DFT results

Crystal & Symmetry & System & Theory & Result \\
\hline
Nb3Ga & P4/mmm, tetragonal & neutral vacant Nb site (Va_Nb) & r2SCAN meta-GGA & M_tot(with vacancy) − M_tot(pristine) 0.00 Bohr magnetons \\
Cs2AuH2(001) & P4/mnc, tetragonal & - & r2SCAN+rVV10 & γ_surf 0.13 J m-2 \\